Computed values

OH-terminated α-cristobalite SiO₂(101), 4.9 single SiOH/nm², reaction O-H* + SiH2I2 → O-SiH2I* + HI (first ligand exchange), lateral cell area of 1.63 nm² | RPBE//r²SCAN+rVV10 (remark: not checked against measurements) | adsorption energy of the reactant before it reacts (negative values mean binding) 0.21 eV | energy change on going from the separated reactants to the separated products 0.01 eV | ΔE_rxn from the separated reactants to the separated products, at the most favourable site found -0.03 eV | reaction energy from separated reactants to adsorbed products, before desorption 0.09 eV | desorption energy E_des (gaseous product) -0.09 eV
otherwise H-covered Si(001)-2×1, reaction Ge2H6(g) → GeH3* + GeH3* (dissociative adsorption) at neighbouring atoms of two dimers in one row (bare Si and bare Si), 2.36 nm² cell | r²SCAN+rVV10 (remark: not checked against measurements) | adsorption energy of the reactant before it reacts (negative values mean binding) -0.43 eV | reaction energy ΔE, separated reactants → product -2.72 eV